Calculated properties

With HSE06, we obtain for Ag2MgGeO4 (I-4, #82) a theoretical band-gap energy of 1.97 eV. With an optimally tuned hybrid (PBE-based, with a spin-orbit correction), we obtain for BaGa2SiS6 (P1, #1) a theoretical difference between the minimum direct gap and the fundamental gap with the optimally tuned hybrid functional of 0.13 eV. With r2SCAN, we obtain for the (111) surface of Hf2CuSi4 (Cmcm) a γ_surf of 1.90 J/m². With r²SCAN+rVV10, we obtain for Rb2CdGeTe4 (I-42m) a D_calc of 5.17 g/cm^3, a decomposition energy ΔEd (compound minus competing phases) of -28 meV atom⁻¹ and an energy of cohesion of 2.87 eV atom⁻¹. With r²SCAN+rVV10, we obtain for Hg2Cd2ZnTe5 (C2) a V/N of 33.3 A^3/atom. With r2SCAN, we obtain for InAl3N4 (Cm, #8) a highest piezoelectric coupling k² for thickness-longitudinal vibration of 4.0 %, a largest d33 over all crystal orientations of 4.44 pC/N, a piezoelectric coefficient e33 along the direction of its maximum of 1.13 C m⁻², a largest thin-film transverse piezoelectric coefficient e31,f of 0.89 C m⁻², a highest longitudinal piezoelectric g constant of 47.5 mV m/N and a (e31,f²/ε)_max of 8.9 GPa. With r2SCAN, we obtain for ScCu3 (Pmmn, #59) a Fermi velocity (RMS average) of 5.45 10⁵ m/s, an unscreened plasma frequency along a of 5.10 eV, an intraband plasma frequency for b-axis polarisation of 5.40 eV and a plasma frequency for light polarized along c of 3.83 eV. With r²SCAN+rVV10, we obtain for AgIn3Sb2Te2 (P-4m2, #115) a ΔEf of -0.26 eV atom⁻¹. With optB86b-vdW, we obtain for Ti2PTe2 (R-3m, #166) a D_calc of 5.85 g/cm^3, a decomposition energy ΔEd (compound minus competing phases) of -20 meV atom⁻¹ and a density of states at the Fermi energy of 0.47 per eV per atom. Calculations on the (01-15) surface of LiNbO3-type ZnTiO3 (R3c) with r2SCAN yield a γ_surf of 1.22 J/m². Calculations on Li2Ca3Zn2P4 (P-3m1, #164) with r²SCAN+rVV10 yield a bulk modulus of 64 GPa. Calculations on CaF2 (Pnma, #62) with rev-vdW-DF2 yield a total magnetic moment per atom of 0.00 μB/atom.